{"compound": "VTe3", "space_group": "P21/m", "method": "r2SCAN+rVV10", "density of states at the Fermi level [per eV per atom]": 0.44}